formula	space group	theory	net magnetization [μ_B/atom]	observed
Ni	Fm3̄m, No. 225	LDA	0.62	saturation moment per atom = 0.6 μB (bulk value)